Simulation summary

* gas-phase dissociative ionization e⁻ + SiF(NHMe) → Si(NHMe)⁺ + F + 2 e⁻: ωB97M-V//ωB97X-D3(BJ) (remark: not checked against measurements) thermochemical threshold E_th(0 K) 12.83 eV
* gas-phase dissociative electron attachment e⁻ + SiCl(NMe2) → Si(NMe2) + Cl⁻: ωB97M-V//ωB97X-D3(BJ) (remark: not checked against measurements) thermochemical threshold E_th(0 K) 1.02 eV
* gas-phase electron-impact dissociative ionization e + WO2I → WOI⁺ + O + 2e: r2SCAN-D4//ωB97X-D3(BJ) (remark: not checked against measurements) thermochemical threshold E_th(0 K) 15.45 eV
* gas-phase dissociative electron attachment e⁻ + AuMe → Au + CH3⁻: r2SCAN-D4//ωB97X-D3(BJ) (remark: not checked against measurements) thermochemical threshold E_th(0 K) 2.84 eV